Calculated properties

According to HSE06, Sn on Ti's site in rutile TiO2 (P42/mnm) (remark: not converged with the cell's size; a charge may not be stable) has an emission FWHM at 300 K for electron capture in charge state +1 of 0.71 eV. According to HSE06, chromium on the aluminum site in ordered In0.125Al0.875N (Cm) (atomically ordered alloy, substitution at the 4b Wyckoff site, 4 neighbouring N atoms, average site–N distance 1.89 Å) (remark: this method missed its lab check on levels) has an emission FWHM at 300 K for electron capture in charge state +1 of 0.68 eV. According to DD-RSH-CAM, a nitrogen interstitial in quartz (silicon(IV) oxide) (P3221) (remark: a lower state may be missing; this method missed its lab check on levels) has an emission FWHM at 300 K for electron capture in charge state +1 of 1.26 eV. According to DD-RSH-CAM, ruthenium on the niobium site in ferroelectric lithium metaniobate (R3c) has a spectral width of the emission at T = 300 K (h⁺ capture, initial q = -1) of 0.70 eV. According to HSE06, chromium on the indium site in zinc blende indium monophosphide (remark: this method missed its lab check on levels) has a spectral width of the emission at T = 300 K (h⁺ capture, initial q = -1) of 0.23 eV. At the HSE06 level, a nitrogen interstitial in 3C-carborundum (remark: a lower state may be missing; this method missed its lab check on levels) shows a spectral width of the emission at T = 300 K (h⁺ capture, initial q = 0) of 0.54 eV. At the HSE06 level, interstitial Mg in h-BN (P63/mmc) (remark: a lower state may be missing; the carriers may be the host's own; this method missed its lab check on levels) shows a spectral width of the emission at T = 300 K (h⁺ capture, initial q = +1) of 0.84 eV. According to DD-RSH-CAM, nitrogen on the selenium site in rhombohedral indium(II) selenide (Wyckoff 3a site, 3-fold coordinated by In, mean neighbour distance 2.65 Å) (remark: this method missed its lab check on levels) has an emission FWHM at 300 K for electron capture in charge state 0 of 0.30 eV. According to HSE06, copper on the boron site in cubic boron monoarsenide (remark: this method missed its lab check on levels) has an emission FWHM at 300 K for electron capture in charge state -1 of 0.27 eV. According to HSE06, gadolinium on the silicon site in zinc blende Ge0.5Si0.5 (F-43m) (remark: not converged with the cell's size; a charge may not be stable; not checked against measurements) has an emission FWHM at 300 K for electron capture in charge state 0 of 0.30 eV. At the DD-RSH-CAM level, Au on Ge's site in GeSi3 (P-4m2) (an ordered alloy) (remark: this method missed its lab check on levels) shows a spectral width of the emission at T = 300 K (h⁺ capture, initial q = -1) of 0.20 eV. According to DD-RSH-CAM, Ti on Al's site in zinc-blende AlP (F-43m) (remark: this method missed its lab check on levels) has an emission FWHM at 300 K for electron capture in charge state +1 of 0.30 eV. According to HSE06, Sb on Se's site in cristobalite-like GeSe2 (I-42d) (remark: not checked against measurements) has a spectral width of the emission at T = 300 K (h⁺ capture, initial q = -1) of 0.27 eV. According to HSE06, chromium on the aluminum site in YAl3N4 (Cm) (ordered compound, not a random alloy, Wyckoff site 2a, 4 × N at d_avg = 1.95 Å) (remark: this method missed its lab check on levels) has an emission FWHM at 300 K for electron capture in charge state +1 of 0.66 eV. At the HSE06 level, rhodium on the molybdenum site in molybdenite (moly disulfide) (P63/mmc) shows an emission FWHM at 300 K for electron capture in charge state 0 of 0.20 eV. At the HSE06 level, a copper interstitial in ordered Hf0.5Zr0.5O2 (P21) (ordered alloy) (remark: a lower state may be missing; the carriers may be the host's own; this method missed its lab check on levels) shows an emission FWHM at 300 K for electron capture in charge state +2 of 0.74 eV. At the HSE06 level, Zn on Al's site in alpha-AlF3 (R-3c) (remark: a lower state may be missing; not checked against measurements) shows an emission FWHM at 300 K for electron capture in charge state 0 of 0.82 eV. According to HSE06, a nitrogen interstitial in yttrium aluminum garnet (Y3Al5O12) (remark: a lower state may be missing; this method missed its lab check on levels) has a spectral width of the emission at T = 300 K (h⁺ capture, initial q = -1) of 0.84 eV. At the DD-RSH-CAM level, antimony on the zinc site in zinc telluride (F-43m) shows a spectral width of the emission at T = 300 K (h⁺ capture, initial q = 0) of 0.33 eV. According to DD-RSH-CAM, titanium on the silicon site in alpha-trisilicon tetranitride (P31c) (substitutional on Wyckoff letter c (multiplicity 6), nitrogen coordination number 4, mean neighbour distance 1.74 Å) (remark: this method missed its lab check on levels) has a spectral width of the emission at T = 300 K (h⁺ capture, initial q = -1) of 0.71 eV. According to HSE06, interstitial Ti in ZnInGaO4 (R3m) (remark: a lower state may be missing; the guest may have taken a host atom's site; this method missed its lab check on levels) has a spectral width of the emission at T = 300 K (h⁺ capture, initial q = +3) of 0.74 eV. According to DD-RSH-CAM, As on Zn's site in zinc-blende ZnSe (F-43m) has a spectral width of the emission at T = 300 K (h⁺ capture, initial q = 0) of 0.49 eV. At the DD-RSH-CAM level, molybdenum on the titanium site in tetragonal lead(II) titanate (P4mm) shows an emission FWHM at 300 K for electron capture in charge state +2 of 0.68 eV. At the DD-RSH-CAM level, calcium on the aluminum site in 2H-aluminium nitride (remark: a lower state may be missing; this method missed its lab check on levels) shows an emission FWHM at 300 K for electron capture in charge state 0 of 0.65 eV.